At the r2SCAN+U level, Ba₂Ce(CO₃)₃F (No. 11) shows a formation energy of -2.72 eV/atom.
According to DFT-r2SCAN, silver iridium fluoride (Ag₃IrF₈) (No. 5) has a formation energy of -1.43 eV/atom.
According to r2SCAN+rVV10, CsY5S8 (C2/m) has a formation energy of -2.35 eV/atom.
According to r2SCAN+rVV10, C₂₆H₃₆NiO₄P₂ (No. 2) has a formation energy of -0.20 eV/atom.